Calculated properties

MACE-MPA-0 (machine-learned potential) run on CoAu2CuIn (#156) finished: Hill shear modulus = 20.20 GPa, isotropic Young's modulus in the Voigt–Reuss–Hill (VRH) scheme = 56.64 GPa, C11 = 131.2 GPa, C12 = 92.15 GPa, C13 = 65.42 GPa, C33 = 154.4 GPa
Stillinger-Weber (force field) run on Cd2HgZnS4 (#6) finished: Hill shear modulus = 31.35 GPa, isotropic Young's modulus in the Voigt–Reuss–Hill (VRH) scheme = 81.10 GPa, VRH Poisson's ratio = 0.293, polycrystalline longitudinal elastic wave velocity vl = 4.436 km/s, S-wave velocity of the polycrystalline material = 2.399 km/s, θD from the mean sound velocity = 277.9 K
PET-OMat-S (machine-learned potential) run on ErRu2GaC (#63) finished: Hill shear modulus = 42.80 GPa, isotropic Young's modulus in the Voigt–Reuss–Hill (VRH) scheme = 117.4 GPa, VRH Poisson's ratio = 0.371, polycrystalline longitudinal elastic wave velocity vl = 4.681 km/s, S-wave velocity of the polycrystalline material = 2.118 km/s, θD from the mean sound velocity = 283.9 K
PET-OMat-S (machine-learned potential) run on Ru2AgNiAl4 (#99) finished: Hill shear modulus = 65.09 GPa, isotropic Young's modulus in the Voigt–Reuss–Hill (VRH) scheme = 169.1 GPa, C11 = 234.9 GPa, C12 = 104.1 GPa, C13 = 116.8 GPa, C33 = 149.8 GPa
PBEsol run on double perovskite Ba2CdWO6 (Fm-3m) finished: Hill shear modulus = 57.19 GPa, isotropic Young's modulus in the Voigt–Reuss–Hill (VRH) scheme = 150.2 GPa, C11 = 223.1 GPa, C12 = 89.63 GPa, C44 = 51.58 GPa
SevenNet-0 (machine-learned potential) run on HfVSi (#129) finished: Hill shear modulus = 36.28 GPa, isotropic Young's modulus in the Voigt–Reuss–Hill (VRH) scheme = 101.3 GPa, C11 = 165.6 GPa, C12 = 155.8 GPa, C13 = 146.8 GPa, C33 = 272.1 GPa
optB88-vdW run on Sr3SnS (#221) finished: Hill shear modulus = 24.42 GPa, isotropic Young's modulus in the Voigt–Reuss–Hill (VRH) scheme = 60.01 GPa, C11 = 92.36 GPa, C12 = 9.12 GPa, C44 = 16.83 GPa, VRH Poisson's ratio = 0.229
CHGNet 0.3.0 (machine-learned potential) run on potassium lutetium sulfide (#194) finished: Hill shear modulus = 16.12 GPa, isotropic Young's modulus in the Voigt–Reuss–Hill (VRH) scheme = 42.59 GPa, C11 = 61.99 GPa, C12 = 30.29 GPa, C13 = 28.86 GPa, C33 = 56.74 GPa
r²SCAN run on K2Li2HfSe4 (C2/m) finished: Hill shear modulus = 22.02 GPa, isotropic Young's modulus in the Voigt–Reuss–Hill (VRH) scheme = 54.46 GPa, VRH Poisson's ratio = 0.237, polycrystalline longitudinal elastic wave velocity vl = 3.780 km/s, S-wave velocity of the polycrystalline material = 2.220 km/s
PET-OMat-S (machine-learned potential) run on Au5NiP (#123) finished: Hill shear modulus = 21.33 GPa, isotropic Young's modulus in the Voigt–Reuss–Hill (VRH) scheme = 60.39 GPa, C11 = 146.4 GPa, C12 = 102.4 GPa, C13 = 108.3 GPa, C33 = 139.5 GPa
PET-OMat-S (machine-learned potential) run on Hf3Co4Al (R-3m), on the lattice of Hf3Ru4Al finished: Hill shear modulus = 67.04 GPa, isotropic Young's modulus in the Voigt–Reuss–Hill (VRH) scheme = 168.4 GPa, C11 = 202.3 GPa, C12 = 65.29 GPa, C13 = 75.75 GPa, C33 = 196.7 GPa
rVV10 run on Sn4Se5S3 (#6) finished: Hill shear modulus = 17.81 GPa, isotropic Young's modulus in the Voigt–Reuss–Hill (VRH) scheme = 45.38 GPa, VRH Poisson's ratio = 0.274